DFT results

Formula; Symmetry; Case; Theory; Remark; Result
aminated monoclinic HfO2(001), with 3.8 bridging NH2 and 3.8 bridging OH per nm², then modified (added HF: 0.9 per nm²); -; recoil ejection of F from the surface, 1.06 nm² slab at 0 K, F launched at 10.18 eV along the outward normal from 1.60 Å below the top atom, 2 bonds to substrate Hf, single run; r²SCAN molecular dynamics; the fragment may still share charge with the slab where its flight was stopped; "ΔPE at 5.38 fs 0.89 eV; ΔPE at 11.12 fs 2.18 eV; ΔPE at 16.24 fs 2.93 eV; ΔPE at 22.74 fs 3.55 eV; ΔPE at 28.41 fs 3.89 eV; ΔPE at 35.51 fs 4.16 eV"
B1 MgO; -; (Na_Mg–Sc_Mg) defect complex, net charge 0 e; DFT-r2SCAN; -; "mean Bader charge on 2 O atoms at 1.6 Å from the defect centre -1.58 e; mean Bader charge on 4 O atoms at 2.6 Å from the defect centre -1.64 e; mean Bader charge on 4 O atoms at 3.4 Å from the defect centre -1.63 e; mean Bader charge on 3 Mg atoms at 3.9 Å from the defect centre 1.67 e; net Bader charge of one magnesium atom located 4.4 Å from the centre of the defect 1.67 e"
α-cristobalite SiO2(101) surface with 4.9 single silanol groups per nm²; -; band of the antisymmetric O-C stretch of CH bonded to two O (one mode per cell) at the reacting site after the step O-HfCl3* + HCOOH → O-HfCl2(O2CH)* + HCl (earlier: HfCl4 binds at O-H and loses Cl as HCl), 1.6 nm² surface cell; DFT-PBEsol; "not checked against measurements; another conformer than in r2SCAN+rVV10; the product may have lower forms; rough, from few k-points"; IR intensity per cell summed over both in-plane directions 200 km/mol
monoclinic ZrO2; P21/c; Al on Zr's site next to Al on Zr's site, charge -1, spin 1/2, about C1 symmetry, nucleus: Zr with 7 O at 2.09 to 2.25 Å, 3.42 Å from the atom with the most spin; r²SCAN on HSE06 geometries; this charge is never the stable one; spin density integrated over the atom's Voronoi cell -0.003 electrons
transfer of CO from Ir(acac)(CO)* to the surface, forming Ir(acac)* and CO*, on Ir(100); -; acac: acetylacetonate; harmonic transition-state theory on r²SCAN+rVV10//rev-vdW-DF2; the same calculation in rev-vdW-DF2 missed its lab check on barriers; "log10(k_1/s⁻¹), forward step, T = 200 °C 9.4; log10(k_1/s⁻¹), forward step, T = 300 °C 10.0; log10(k_1/s⁻¹), forward step, T = 400 °C 10.4; log₁₀(k_−1/s⁻¹), reverse step, per site with θ = 1 for each reacting adsorbate, T = 300 °C 7.8"
Al2O3 (amorphous, initially bare) after 2-for-1 substitution of Br for O at 5.4 O sites per square nanometer; -; reaction O(surface) + Br2(g) → 2 Br(surface) + 1/2 O2(g), 1.11 nm² supercell; r²SCAN+rVV10; "not checked against measurements; a rebuilt layer, which a real surface needn't reach; one patch of a glass that a learned potential made; the slab may be too thin"; mean reaction energy between zero coverage and this coverage 0.73 eV
amorphous indium-gallium oxide (1:1 In:Ga); -; "Ga atom (bonded to 4 O; 3.77 Å from the defect) at an O vacancy holding two H (charge +2; as one H on metal and a hydroxyl; the missing O was bonded to 2 In and 1 Ga; nearest metals Ga at 1.8 Å, In at 2.3 Å, In at 2.9 Å, In at 3.7 Å and Ga at 3.7 Å)"; DFT-r2SCAN; "such values missed their lab check; a learned potential made the glass"; "⁷¹Ga QCC (C_Q) -20.9 MHz; quadrupole asymmetry parameter η 0.84"
bare β-Si3N4(0001); -; C atom (bonded to 3 H and Al) of intact adsorbed AlMe2(OiPr), coverage 0.67 per nm²; r²SCAN+rVV10; "the surface is metastable, as it has a lower form; at best metastable, as a reacted form is lower"; "length of the C–H bond 1.09 Å; length of the C–Al bond 1.92 Å; z coordinate relative to the highest non-hydrogen atom of the slab without adsorbate 3.0 Å"
4H-SiC; P6_3mc, No. 186; (B_Si–P_Si) defect complex, 4H polytype, charge 0, Cs symmetry, local vibrational mode: the 2nd highest of 3 found about its light atoms, in a phonon gap; DFT-r2SCAN; "its lab check passed, but had no case like this; the defect has a further local mode, which wasn't calculated"; "mode frequency (harmonic) 697 1/cm; mode wavenumber in the harmonic approximation (defect B as B-10 rather than B-11) 704 1/cm"
clean Si(001)-2×1; -; "band of the Ge-Si stretch of SiH2 bonded to Cl and Ge (mixed with the motion of the slab's own bonds; one mode per cell) at the reacting site after the step SiH3Cl(g) → SiH2Cl* + H* (at the two atoms of one dimer (bare Si and bare Ge)), 2.4 nm² cell"; r²SCAN+rVV10; "not checked against measurements; the product may have lower forms"; absolute IR intensity A per cell (E-field perpendicular to the surface) 0.3 km/mol
amorphous Ga-Zn oxide (Ga:Zn = 1:1); -; "Zn atom (bonded to 4 O; to 5 O without the defect; 2.35 Å from the defect) at an O vacancy (charge 0; the missing O was bonded to 2 Ga and 2 Zn; nearest metals Ga at 1.2 Å, Ga at 1.6 Å, Zn at 2.4 Å, Zn at 2.4 Å and Zn at 3.4 Å)"; LAK on r²SCAN geometries; "such values missed their lab check; a learned potential made the glass"; C_Q(⁶⁷Zn) 16.4 MHz
adsorbate-free RuAl(110); -; ordered monolayer of the phosphonic acid C8H19O3P (R-PO(OH)2 → RPO3H* + ½ H2, R = octyl), coverage 3.99 molecules nm⁻², 1 per surface cell; rev-vdW-DF2; "not checked against measurements; r2SCAN+rVV10's magnetism here may be an artefact"; "ΔE_rxn per molecule (vs uncoated surface + gas, negative if favourable) -2.51 eV; SAM formation energy per area vs the unfunctionalized surface and gas-phase precursor (favorable when negative) -10.0 eV/nm²; bare-substrate work function 4.95 eV"